{"compound": "monoclinic hafnium oxide", "system": "Al-for-Hf substitution complexed with a Nb-for-Hf substitution, charge -1, spin 1/2, about C1 symmetry, nucleus: Nb with 7 O at 2.02 to 2.25 Å, part of the defect and with the most spin", "method": "PBEsol on HSE06 geometries", "remark": "transition-metal guests' couplings missed their lab check; much of the isotropic part may be the PAW potential's error; the PAW potential put a test molecule's isotropic part far off; the orbital term is left out, and may be large", "isotropic ⁹³Nb hyperfine coupling a [MHz]": -139}